Computed values

With rev-vdW-DF2, we obtain for Co(cyclo[CCHCHCHCH]) adsorbed on Al/Co-terminated CoAl(110) a shortest Co_ads–Co_surf distance of 2.17 Å, a closest Co(ads)–Al(surf) contact of 2.56 Å, a closest C(ads)–Co(surf) contact of 1.92 Å, a longest Co-C bond length in the adsorbate of 2.11 Å and a longest C-C bond length in the adsorbate of 1.46 Å.